{"compound": "β-Si3N4", "space_group": "P63/m", "system": "Ge on Si's site, charge -1, spin 1/2, about Cs symmetry, nucleus: N with 2 Si at 1.65 to 1.69 Å and 1 Ge at 1.92 Å, 1.92 Å from the atom with the most spin, mean of 2 alike", "method": "DD-PBE0 on HSE06 geometries", "remark": "this charge is never the stable one", "isotropic ¹⁴N hyperfine coupling a [MHz]": 93.5, "axial ¹⁴N hyperfine coupling b (A∥ = a + 2b) [MHz]": 7.15, "quadrupole coupling eQVzz/h of ¹⁴N [MHz]": -1.89, "net spin on the atom (in its Voronoi cell) [electrons]": 0.167}